Simulation summary

compound & case & functional & remark & E(triplet) − E(singlet) [eV] \\
\hline
slab model of the orthorhombic Pca21 HfO$_2$ (001) surface (free-standing, 6 cation layers) & polar c axis, F⁻ adsorption on the positive face and F-for-O substitution on the negative face, 1 of each per 26 Å² surface cell & r²SCAN+rVV10 & not checked against measurements; rough & 4.7 \\